Computed values

formula, symmetry, theory, result
Ge₄Zr₅, "P6₃/mcm, #193", r2SCAN, absorptive part of the interband relative permittivity at 0.5 eV 39; absorptive part of the interband relative permittivity at 0.75 eV 26; absorptive part of the interband relative permittivity at 1 eV 26; absorptive part of the interband relative permittivity at 1.25 eV 22; absorptive part of the interband relative permittivity at 1.5 eV 20; absorptive part of the interband relative permittivity at 2 eV 22
O₆PdSr₂Y, "Fm3̄m, #225", r2SCAN, absorptive part of the interband relative permittivity at 0.5 eV 1.1; absorptive part of the interband relative permittivity at 0.75 eV 0.46; absorptive part of the interband relative permittivity at 1 eV 0.64; absorptive part of the interband relative permittivity at 1.25 eV 0.97; absorptive part of the interband relative permittivity at 1.5 eV 0.83; absorptive part of the interband relative permittivity at 2 eV 0.30
Ru₅Sc₂Si₂W, "P4/mbm, #127", r2SCAN, absorptive part of the interband relative permittivity at 0.5 eV 11; absorptive part of the interband relative permittivity at 0.75 eV 18; absorptive part of the interband relative permittivity at 1 eV 27; absorptive part of the interband relative permittivity at 1.25 eV 21; absorptive part of the interband relative permittivity at 1.5 eV 20; absorptive part of the interband relative permittivity at 2 eV 29
Ba3Pb2PaO9, P-3m1, r2SCAN, absorptive part of the interband relative permittivity at 3 eV 2.6; absorptive part of the interband relative permittivity at 5 eV 2.5
Fe₄SnTi, "F4̄3m, #216", r2SCAN, absorptive part of the interband relative permittivity at 0.5 eV 102; absorptive part of the interband relative permittivity at 0.75 eV 55; absorptive part of the interband relative permittivity at 1 eV 37; absorptive part of the interband relative permittivity at 1.25 eV 28; absorptive part of the interband relative permittivity at 1.5 eV 31; absorptive part of the interband relative permittivity at 2 eV 22
B₂BaO₆Y, "R3̄, #148", r2SCAN, absorptive part of the interband relative permittivity at 3 eV 0.00; absorptive part of the interband relative permittivity at 5 eV 0.10
C₄La₃Rh, "C2/m, #12", r2SCAN, absorptive part of the interband relative permittivity at 0.5 eV 47; absorptive part of the interband relative permittivity at 0.75 eV 39; absorptive part of the interband relative permittivity at 1 eV 43; absorptive part of the interband relative permittivity at 1.25 eV 33; absorptive part of the interband relative permittivity at 1.5 eV 19; absorptive part of the interband relative permittivity at 2 eV 8.7
Au₂RhTi, "P4/nmm, #129", r2SCAN, absorptive part of the interband relative permittivity at 0.5 eV 30; absorptive part of the interband relative permittivity at 0.75 eV 34; absorptive part of the interband relative permittivity at 1 eV 29; absorptive part of the interband relative permittivity at 1.25 eV 31; absorptive part of the interband relative permittivity at 1.5 eV 33; absorptive part of the interband relative permittivity at 2 eV 27
Ir₂MoTa, "I4/mmm, #139", r2SCAN, absorptive part of the interband relative permittivity at 0.5 eV 36; absorptive part of the interband relative permittivity at 0.75 eV 20; absorptive part of the interband relative permittivity at 1 eV 17; absorptive part of the interband relative permittivity at 1.25 eV 17; absorptive part of the interband relative permittivity at 1.5 eV 19; absorptive part of the interband relative permittivity at 2 eV 29
CaMg7, Fm-3m, r2SCAN, absorptive part of the interband relative permittivity at 0.5 eV 121; absorptive part of the interband relative permittivity at 0.75 eV 34; absorptive part of the interband relative permittivity at 1 eV 19; absorptive part of the interband relative permittivity at 1.25 eV 9.7; absorptive part of the interband relative permittivity at 1.5 eV 7.4; absorptive part of the interband relative permittivity at 2 eV 3.6
Ti3AlN, C2/m, r2SCAN, absorptive part of the interband relative permittivity at 3 eV 14; absorptive part of the interband relative permittivity at 5 eV 7.9
Te₄YZr, "P2/m, #10", r2SCAN+rVV10, absorptive part of the interband relative permittivity at 0.5 eV 22; absorptive part of the interband relative permittivity at 0.75 eV 8.5; absorptive part of the interband relative permittivity at 1 eV 4.3; absorptive part of the interband relative permittivity at 1.25 eV 5.5; absorptive part of the interband relative permittivity at 1.5 eV 8.5; absorptive part of the interband relative permittivity at 2 eV 12
MgRu2Si, Fm-3m, r2SCAN, absorptive part of the interband relative permittivity at 3 eV 15; absorptive part of the interband relative permittivity at 5 eV 6.7
LaCu2As2O4Se2, C2/m, r2SCAN, absorptive part of the interband relative permittivity at 0.5 eV 2.2; absorptive part of the interband relative permittivity at 0.75 eV 0.74; absorptive part of the interband relative permittivity at 1 eV 0.24; absorptive part of the interband relative permittivity at 1.25 eV 0.28; absorptive part of the interband relative permittivity at 1.5 eV 0.27; absorptive part of the interband relative permittivity at 2 eV 6.5
Sc2IrGe2, C2/m, r2SCAN, absorptive part of the interband relative permittivity at 3 eV 16; absorptive part of the interband relative permittivity at 5 eV 11
Y3ZrIr4, P4/mmm, r2SCAN, absorptive part of the interband relative permittivity at 0.5 eV 111; absorptive part of the interband relative permittivity at 0.75 eV 57; absorptive part of the interband relative permittivity at 1 eV 40; absorptive part of the interband relative permittivity at 1.25 eV 27; absorptive part of the interband relative permittivity at 1.5 eV 20; absorptive part of the interband relative permittivity at 2 eV 12
In₃Mg₂Pt₄, "Cmce, #64", r2SCAN, absorptive part of the interband relative permittivity at 0.5 eV 111; absorptive part of the interband relative permittivity at 0.75 eV 65; absorptive part of the interband relative permittivity at 1 eV 42; absorptive part of the interband relative permittivity at 1.25 eV 25; absorptive part of the interband relative permittivity at 1.5 eV 20; absorptive part of the interband relative permittivity at 2 eV 14
Ga₃HfZr₅, "P6₃/mcm, #193", r2SCAN, absorptive part of the interband relative permittivity at 0.5 eV 26; absorptive part of the interband relative permittivity at 0.75 eV 21; absorptive part of the interband relative permittivity at 1 eV 24; absorptive part of the interband relative permittivity at 1.25 eV 25; absorptive part of the interband relative permittivity at 1.5 eV 20; absorptive part of the interband relative permittivity at 2 eV 20
HfLaPd₂, "P4/mmm, #123", r2SCAN, absorptive part of the interband relative permittivity at 0.5 eV 49; absorptive part of the interband relative permittivity at 0.75 eV 35; absorptive part of the interband relative permittivity at 1 eV 27; absorptive part of the interband relative permittivity at 1.25 eV 21; absorptive part of the interband relative permittivity at 1.5 eV 15; absorptive part of the interband relative permittivity at 2 eV 12
Al₂RhSc₃, "P4/mmm, #123", r2SCAN, absorptive part of the interband relative permittivity at 3 eV 12; absorptive part of the interband relative permittivity at 5 eV 7.9
Cu₃Mg₂Zn, "R3̄m, #166", r2SCAN, absorptive part of the interband relative permittivity at 3 eV 8.8; absorptive part of the interband relative permittivity at 5 eV 3.8
Sc4Hf3ZrN8, R-3m, r2SCAN, absorptive part of the interband relative permittivity at 0.5 eV 1.8; absorptive part of the interband relative permittivity at 0.75 eV 1.6; absorptive part of the interband relative permittivity at 1 eV 1.5; absorptive part of the interband relative permittivity at 1.25 eV 0.97; absorptive part of the interband relative permittivity at 1.5 eV 0.64; absorptive part of the interband relative permittivity at 2 eV 0.29
In₂Sn₂Sr, "P3̄m1, #164", r2SCAN, absorptive part of the interband relative permittivity at 3 eV 19; absorptive part of the interband relative permittivity at 5 eV 5.1
C14 Be₂Fe, -, r2SCAN, absorptive part of the interband relative permittivity at 0.5 eV 47; absorptive part of the interband relative permittivity at 0.75 eV 44; absorptive part of the interband relative permittivity at 1 eV 37; absorptive part of the interband relative permittivity at 1.25 eV 30; absorptive part of the interband relative permittivity at 1.5 eV 24; absorptive part of the interband relative permittivity at 2 eV 22